DFT results

According to PET-MAD-S 1.6 (machine-learned potential), LaSn2 (P-3m1) (remark: doubtful: it relaxed to a cell whose proportions differ from the given one's by over 8%; without LO-TO splitting) has a top zone-centre optical mode of 138 cm-1. According to DFT (r2SCAN), Ga4B2PSb5 (P3m1, #156) (remark: without LO-TO splitting) has a top zone-centre optical mode of 566 cm-1. According to DFT-PBEsol, ordered Cs0.2K0.8Cl (Immm, #71) (remark: without LO-TO splitting) has a top zone-centre optical mode of 176 cm-1. According to DFT (r2SCAN), Hg2SeTe (I-42d) (remark: without LO-TO splitting) has a top zone-centre optical mode of 162 cm-1.